The (010) surface of Ga7AsSe20 [Cm] was studied in r²SCAN+rVV10 (remark: perhaps lowered by a distortion), where its surface energy γ equals 0.47 J m-2.
W15MnB16 [C2] was studied in r2SCAN meta-GGA, where its magnetic moment equals 0.00 μB/atom.
Within r2SCAN meta-GGA, AgAuSe4 [P21/m] is found to have a calculated E_gap of 0.15 eV.
Within r2SCAN meta-GGA, Y3VO6 [R-3] (remark: the magnetic order is undecided) is found to have a magnetic moment of 0.20 μB/atom.
A (110) slab of ZrAuZn2 [Fm-3m] was studied in r2SCAN meta-GGA, where its surface energy γ equals 1.05 J m-2.
BaMg2S3 [Immm] was studied in r²SCAN+rVV10, where its enthalpy of formation equals -1.93 eV per atom.
Within RPBE, a (0001) slab of Y4SnN3 [P63/mmc] is found to have a H adsorption energy (RPBE) of -1.28 eV.
Within r²SCAN+rVV10, Nb3WMo [C2/m] is found to have a magnetic moment of 0.00 μB/atom.
A (100) slab of metamunirite (sodium trioxovanadate(V)) was studied in r²SCAN+rVV10, where its surface energy γ equals 0.41 J m-2.
A (111) slab of Sr2ErBiO6 [P21/c] (on: cation) was studied in r2SCAN meta-GGA (remark: with the H2O split), where its cation-site H2O adsorption energy equals -2.49 eV.
LaSm3Fe4O12 [Pm] was studied in r²SCAN+U, where its enthalpy of formation equals -2.84 eV per atom.
Within r2SCAN meta-GGA, CuMg7In8F40 [P-1] is found to have a K_0 of 86 GPa.
boron nitride [Fmm2] was studied in HSE06 hybrid DFT, where its calculated E_gap equals 4.68 eV. When BN (hexagonal, P63/mmc) is measured, the band gap is 6.4 eV (approximate).
Ti16GaSi31 [C2] was studied in r2SCAN meta-GGA, where its mass density equals 4.20 g/cm^3, its E_hull (compound itself excluded from the hull) equals 33 meV per atom, its cohesive energy of the solid equals 5.15 eV per atom and its DOS(E_F) equals 0.37 per eV per atom.
Within HSE06 hybrid DFT, cubic CdO2 [Pa-3] is found to have a mean atomic volume of 12.5 A^3/atom.
Within r2SCAN meta-GGA, Ga14AlWO24 [P1] is found to have an enthalpy of formation of -2.09 eV per atom.
Within r2SCAN meta-GGA, a (31-1) slab of Ta2Nb2C3 [C2/m] is found to have a r2SCAN-calculated oxygen adsorption energy ΔE_O of -1.834 eV.
PbUF6 [Fm-3m] was studied in r²SCAN+rVV10, where its enthalpy of formation equals -3.36 eV per atom.
Within r2SCAN meta-GGA, MnCuGa [P63/mmc] is found to have a largest atomic magnetic moment of 3.85 Bohr magnetons, a saturation magnetic polarisation J_s of 0.00 T, an absolute value of the spin polarization at E_F of 0.00 % and an energy gain of the FM state over the most stable alternative spin configuration of -34 meV per magnetic atom.
Within r2SCAN meta-GGA, a (0001) slab of Nb5S8 [P63/mmc] is found to have an E_vac − E_F of 3.78 eV.
Within r2SCAN meta-GGA, ordered Zr0.5Ti0.5N [R-3m] is found to have an enthalpy of formation of -1.89 eV per atom.
ScV2Ga4 [I4/mmm] was studied in r2SCAN meta-GGA, where its K_0 equals 110 GPa.
Within r2SCAN meta-GGA, MnGaAl2 [I4/mmm] is found to have a mean atomic volume of 14.6 A^3/atom.
Within r2SCAN meta-GGA, Cd2ZnTe2Se [Imm2] is found to have a magnetic moment of 0.00 μB/atom.